The band of the N-H stretch of NH bonded to three Hf (one mode per cell) at the reacting site after the step N-H* + HfCl4 → N-HfCl3* + HCl on aminated monoclinic HfO2(001) covered with bridging NH2 (3.8 per nm²) and bridging OH (3.8 per nm²) (A_cell = 1.1 nm²) was studied in PBEsol (remark: not checked against measurements; the product may have lower forms; rough, from few k-points), where its infrared band strength per cell, summed over the two in-plane axes equals 35 km/mol.
Within ωB97X-D3(BJ), the vapor-phase conversion of Nb(CH3O)5 and NH2 into Nb(CH3O)4(HCHO) and NH3 by an abstraction mechanism is found to have an activation entropy ΔS‡ at 298 K and 1 bar for the doublet pathway from isolated reactants of -167.5 J/(mol K) and a ZPE(TS) − ΣZPE(isolated reactants) for the doublet path of 3.8 kJ/mol.